Calculated properties

[HSE06-D3(BJ)//r2SCAN+rVV10 with a CCSD(T) cluster correction] hydroxylated (101) face of α-cristobalite (SiO2) bearing 4.9 Q³ silanols per nm², etch step (*O)3SiBr + H2O(g) → (*O)3Si(OH) + HBr(g) (H2O replacing Br), cell area 1.63 nm² (remark: r2SCAN+rVV10 missed its lab check on barriers; a higher saddle may lie on the way): activation barrier (from the adsorbed state) = 1.10 eV, transition-state energy (relative to the separated reactants) = 0.51 eV, reverse barrier (from the adsorbed products) = 1.06 eV
[LAK on r2SCAN geometries] amorphous InGaZnO4 of low density (5.53 g/cm³), In atom (bonded to 5 O and 1 H; to 6 O without the defect; 1.80 Å from the defect) at an O vacancy holding one H (charge -1; as H on metal; the missing O was bonded to 2 In, 1 Ga and 1 Zn; nearest metals Zn at 1.6 Å, In at 2.0 Å, In at 2.7 Å, Ga at 3.3 Å and Zn at 3.4 Å) (remark: such values missed their lab check, which had only other elements; a learned potential made the glass; metals trap two of the electrons, and in HSE06 such forms are almost never as stable as charge +1; includes a lasting rearrangement of the glass): quadrupole coupling C_Q of ¹¹⁵In = -294 MHz
[rev-vdW-DF2//r2SCAN+rVV10] adsorbate-free Ru(0001), reaction RuO4 → RuO3* + O* (dissociative adsorption), 1.01 nm² supercell (remark: not checked against measurements; a further reaction gives a lower product): reaction energy (from the separated reactants to the product) = -4.90 eV
[r2SCAN with HSE06 band edges] o-HfO2 (Pca21, no. 29), Mg in an interstitial position (remark: the carriers may be the host's own; a lower state may be missing; a further charge may be stable): highest stable charge = 2 e, lowest stable charge = 0.00 e